Compound; Symmetry; Case; Theory; Remark; Vacuum work function [eV]
tetragonal CoNiCuAl3 (110); P4mm; 4.1 Å film; SOGGA; -; 4.76
tetragonal Mn2Ga5 (100); P4/mbm; 8.7 Å film; DFT (PBEsol); -; 4.23
MnRhAs; P63mc; (11-20) surface, 6.0 Å film; DFT (r2SCAN); -; 4.60
orthorhombic Ba2IrO3 (010); Immm; 6.0 Å film; DFT (r2SCAN); -; 3.10
orthorhombic Sc3BiTe2 (001); Immm; 12.4 Å film; hybrid DFT (HSE06); -; 3.13
monoclinic In3Se4 (110); C2/m; 11.4 Å film; DFT (r2SCAN); -; 4.56
Rb2VCl3F; Immm; (100) surface, 10.5 Å film; AM05; "not the ground state; doubtful"; 2.01
PtAl4Ge; -; (101) surface slab, about 14 Å thick (on the ordered crystal's own axes), with In for the outermost Al; DFT (r2SCAN); -; 4.17
Ti2RuAl3; P63/mmc; (10-10) surface, 8.8 Å film; DFT (r2SCAN); -; 3.97
YRu2CP; Cmcm; (100) surface, 3.7 Å film; DFT (PBEsol); -; 4.25
tetragonal La2Cu2Ga (101); P4/mbm; 5.2 Å film; optB86b-vdW; -; 2.81
MgScHfFe; P4mm; (110) surface, 8.6 Å film; WC; -; 3.24
FeCoZn; -; (110) surface slab, about 10 Å thick, with Rh for the outermost Co; DFT (PBEsol); -; 4.97
tetragonal cobalt(II) telluride (CoTe); P4/nmm; 2D form, 1 layer; rVV10; -; 4.25
trigonal La3Bi2S (11-20); P-3m1; 8.9 Å film; DFT-LDA; -; 3.55
orthorhombic ScZrGe4 (010); Amm2; 5.7 Å film; DFT (PBEsol); -; 4.34
tetragonal CoPtCu2 (100); I4/mmm; 7.3 Å film; DFT (PBEsol); -; 4.93
rhombohedral ordered Ba0.5Sr0.25Ca0.25 (11-20); R3m; 4.2 Å film; DFT (r2SCAN); -; 2.42
In2PbF4; -; neutral vacancy on the Pb sublattice in a sheet, 28-atom cell; DFT (PBEsol); doubtful; 4.92
Ir4Al; -; (100) surface slab, about 9 Å thick ({310} on the underlying cubic axes), with Pt for the outermost Ir; DFT (PBEsol); -; 5.10
BaMgPt2Al; I-4m2; (100) surface, 8.6 Å film; MVS; -; 3.26
Ca2Cu3; -; (10-10) film, about 11 Å thick, with Eu for the outermost Ca; HISS; -; 2.81
tetragonal Zr4TaC4 (100); I4/m; 14.5 Å film; DFT (PBEsol); -; 3.36
monoclinic Sc6N5 (110); C2/m; 13.6 Å film; vdW-DF3-opt1; -; 3.13
MoNi3; P63/mmc; (10-10) surface, 8.7 Å film; DFT-LDA; -; 4.69
rhombohedral AgCuNiSn (10-10); R-3m; 6.3 Å film; hybrid DFT (HSE06); -; 4.52
CrMn3Te8; R-3m; sheet, 1 layer; HSE03; doubtful: this k-mesh is coarse for a metal; 5.03
tetragonal Cu8In (100); I4/mmm; 7.8 Å film; r²SCAN+D3(BJ); doubtful; 4.45
Cu2Sb2Se5; -; sheet; vdW-DF; -; 5.43
cubic TiTaW2 (110); F-43m; 4.5 Å film; HSE12s+SOC; -; 4.58
rhombohedral SrNiSi2 (11-20); R3m; 7.8 Å film; DFT (r2SCAN); -; 3.34
tetragonal TaPt (101); P4/mmm; 9.2 Å film; hybrid DFT (HSE06); -; 4.92